Computed values

Q: What does PBE0-D3(BJ) on r2SCAN+rVV10 geometries give for the reaction W-O + H2S → W-SH + H-O of one molecule with one W-O bond in WO₃ in non-crystalline form (a single typical 1.81 Å bond between the attacked W (bound to 4 O) and the leaving O (bound to 2 W, bond angle 124°)) (remark: barely checked against measurements; a learned potential made the glass; its cells are open ones, with large voids; probably about 0.2 eV too low, to judge by coupled cluster on molecules; the search is unsure in glasses with a metal; the attacked bond doesn't fully break)?
A: The transition-state energy relative to the gas-phase molecule and pristine glass is 0.71 eV and the Ea (from the molecule's lowest state next to the bond) is 1.25 eV.

Q: What does PBE0-D3(BJ)//ωB97X-D3(BJ) give for vapor-phase SiCl₂ insertion into a bond of NiCl₂ producing Ni(SiCl₃)Cl (remark: the same calculation in ωB97M-V missed its lab check on transition metals' reaction enthalpies; an atom bridges the metal and another atom in the product)?
A: The ΔH_rxn at 298 K is -138.2 kJ mol⁻¹.

Q: What does TASK on r2SCAN geometries give for α-Ga2O3 (R-3c) with Nb on 6.25% of the Ga sites (2.6×10²¹ cm⁻³) (periodic array of neutral dopants, at the undoped r2SCAN lattice, no spin-orbit coupling) (remark: not checked against measurements)?
A: The rms electron–defect scattering matrix element of the dopant multiplied by supercell volume Ω, for q = 0.86 Å⁻¹ at 1.91 eV from the conduction band edge is 21 eV Å³.

Q: What does r2SCAN+rVV10 give for initially bare Al(100), after adsorbing 18.9 S per nm² (1.27 nm² cell) (remark: a rebuilt layer, which a real surface needn't reach; from a provisional projection)?
A: The mean ICOHP of the intact Al–Al back bonds before modification, for surface Al bonded to 3 S of the added atoms is -1.55 eV and the bond-averaged ICOHP for intact back bonds from surface Al with 3 added S to neighboring Al, after modification is -1.83 eV.

Task: estimate the PBEsol ΔSCF on r2SCAN+rVV10 geometries result for a C atom (bonded to H and 2 C, and to Ni of the surface) of intact adsorbed Ru(EtCp)2 on bare, unpassivated NiSi(010) (space group No. 62, Pnma setting, b shortest) (adsorbed at an areal density of 0.44/nm²) (remark: not checked against measurements; the thin slab distorts; the surface is metastable, as it has a lower form; partly dissociated, with a bond stretched by over 18%).
Answer: C 1s core-level shift (CLS), vacuum-aligned by adding the adsorbate-free surface's work function, referenced to C bonded to H, 2 C and Ru in an isolated Ru(EtCp)2 molecule (heavy-neighbour distances 1.43, 1.43 and 2.18 Å) -1.03 eV

Task: estimate the r2SCAN result for a Zn atom (bonded to 4 O; 3.68 Å from the defect) (the lower in coupling of 2 such) at interstitial H (charge +1; as a hydroxyl; nearest metals Zn at 2.4 Å, Zn at 2.5 Å, Zn at 2.5 Å, Zn at 2.7 Å and In at 3.2 Å) in In-Ga-Zn oxide (amorphous, 1:1:4 metal atomic ratio) (remark: such values missed their lab check; a learned potential made the glass; the sign means little, as η is near 1).
Answer: ⁶⁷Zn quadrupolar coupling constant C_Q 14.3 MHz and EFG asymmetry parameter η 0.99

Task: estimate the HSE06-D3(BJ)//r2SCAN+rVV10 with a CCSD(T) cluster correction result for the reaction (O)2ZrCl2* + H2O → (O)2ZrCl(OH)* + HCl (co-reactant's ligand exchange; following O-H* + ZrCl4 → O-ZrCl3* + HCl and then O-H* + O-ZrCl3* → (O)2ZrCl2* + HCl; the grafted Zr is bonded to two O and one OH of the surface) on non-crystalline SiO₂ bearing 4.1 surface OH groups per nm² (1.45 nm² surface cell) (remark: r2SCAN+rVV10 missed its lab check on barriers; one patch of a glass that a learned potential made).
Answer: ΔE‡ relative to the adsorbed reactants 1.07 eV, TS energy relative to isolated reactants 0.04 eV, reverse energy barrier from the product state before desorption 0.05 eV and effective activation barrier E_eff (maximum height of any state above any preceding state, desorption included) 1.46 eV

Q: What does HSE06 give for a defect pair of germanium substituting for aluminum and germanium substituting for aluminum in sapphire (aluminium oxide) (charge -1, spin 1/2, about C1 symmetry, nucleus: O with 2 Al at 1.80 to 1.92 Å and 2 Ge at 1.90 to 2.15 Å, 1.9 Å from the atom with the most spin) (remark: this charge is never the stable one)?
A: The isotropic hyperfine parameter a for ¹⁷O is -31.1 MHz, the uniaxial hyperfine constant b of the oxygen-17 nucleus (A∥ = a + 2b) is -10.5 MHz, the ¹⁷O quadrupole coupling constant is 4.13 MHz, the EFG asymmetry parameter η is 0.28, the Voronoi spin population of the atom is 0.059 electrons and the Ns↑ − Ns↓ in the atom's PAW sphere is 0.004 electrons.

Q: What does LAK on r2SCAN geometries give for the nearest metal to an H on metal at an O vacancy holding one H (charge +1) in In-Zn-O in the amorphous phase (In:Zn at. ratio 5:1) (remark: such values missed their lab check; a learned potential made the glass; some sites include a lasting rearrangement of the glass)?
A: The magnitude of the ⁶⁷Zn quadrupole coupling constant C_Q, averaged over 7 sites where the metal is Zn is 16.4 MHz, the min abs(C_Q) of ⁶⁷Zn over 7 sites where the atom is Zn is 12.8 MHz, the largest absolute ⁶⁷Zn quadrupole coupling constant C_Q among 7 sites occupied by Zn is 21.0 MHz and the 1σ variation over 7 Zn sites in the unsigned ⁶⁷Zn NMR quadrupolar coupling C_Q is 3.7 MHz.

Q: What does transition-state theory on r2SCAN+rVV10 with PBEsol's prefactor give for an adsorbed Sb monomer at a type-B step (triangular microfacet) on Ti(0001) (remark: this method missed its lab check on barriers)?
A: The rate constant k(25 °C) per path for terrace hops is 2.4e+10 s⁻¹ and the rate constant k(100 °C) per path for terrace hops is 5.8e+10 s⁻¹.

Task: estimate the RPBE on r2SCAN+rVV10 geometries result for a capacitor at V = 0 (film: wurtzite Al₀.₈₆Sc₀.₁₄N (0001), both electrodes: TaN (111) with N termination) (8 cation layers, ordered alloy whose minority cations form zigzag chains, rocksalt TaN pseudomorphic to the film, single ferroelectric domain, abrupt junctions) (remark: the same calculation in r2SCAN+rVV10 missed its lab check; an electrode reconstructed; includes any change in the interface's bonding).
Answer: change in electron barrier height on polarisation reversal (pointing away from the electrode minus towards it) 0.08 eV

Q: What does HSE06 ΔSCF on r2SCAN+rVV10 geometries give for a Cl atom (in Cl5Si2; bonded to Si; one of 4 alike) of the adsorbed product of the step O-H* + Si2Cl6 → O-Si(SiCl3)Cl2* + HCl (SiCl3 = trichlorosilyl) on hydroxylated bixbyite In2O3(111), with 3.4 bridging OH per nm² (coverage 0.56 per nm²) (remark: its lab check passed, but had no case like this; the product may have lower forms)?
A: The Cl 2p3/2 core-level binding energy (CLBE, from the surface's pre-adsorption vacuum level, aligned to one measured peak) is 204.06 eV.

Q: What does transition-state theory with Eckart tunneling on r2SCAN-D4//ωB97X-D3(BJ) give for the gas-phase protolysis of Si(CH₃)₃(N(CH₃)₂) by HBr to SiBr(CH₃)₃ + HN(CH₃)₂ (remark: the same calculation in ωB97M-V missed its lab check on rates; overstated, as the saddle lies below the reactants)?
A: The log10 of the bimolecular rate constant in cm³/(molecule·s) at 100 °C (high-pressure limit) is -15.5, the log10 of the bimolecular rate constant in cm³/(molecule·s) at 200 °C (high-pressure limit) is -15.2, the log10 of the bimolecular rate constant in cm³/(molecule·s) at 300 °C (high-pressure limit) is -15.1 and the log10 of the bimolecular rate constant in cm³/(molecule·s) at 400 °C (high-pressure limit) is -14.9.

Task: estimate the r2SCAN ΔSCF on HSE06 geometries result for an O atom (bonded to 2 Ga at 1.89 to 1.97 Å and 1 Zn at 2.03 Å; 2.3 Å from the defect's centre; 2.3 Å into the amorphous InGaZnO4 from the interface) at N on O's site with added H (charge 0; 0.7 Å into the amorphous InGaZnO4 from the interface) in a stack of amorphous Al₂O₃ film on amorphous InGaZnO₄ (remark: atoms' shifts narrowly missed their lab check; one small model of the interface; includes a wider rearrangement of the stack).
Answer: defect-induced shift in the O 1s binding energy of the same atom -0.33 eV

Q: What does r2SCAN+rVV10 give for a free-standing (001) film of 6 cation layers cut from polar orthorhombic (Pca21) HfO2 (polar axis c, with 2 H2O taken up on each face per 26 Å² cell, faces named by its polarization as cut) (remark: not checked against measurements; the film left that phase as it relaxed, and what it became depends on the search; sensitive to the arrangement of H)?
A: The E_vac at the face with positive polarisation charge referenced to E_vac at the face with negative polarisation charge is -0.45 eV.

Q: What does r2SCAN give for (Na, Ga)-codoped ZnO in the rocksalt structure (8.33% and 8.33% of cation sites, respectively) (fully relaxed, single Zn₄₀Na₄Ga₄O₄₈ SQS) (remark: not checked against measurements)?
A: The lattice parameter a is 4.278 Å.